First-principles data

Task: estimate the r2SCAN+rVV10 result for the (100) surface of BaMnCoP2 in I-4m2 (3.8 Å film) (remark: doubtful: it includes the strain energy of another functional's geometry).
Answer: surface energy per unit area 1.15 J/m²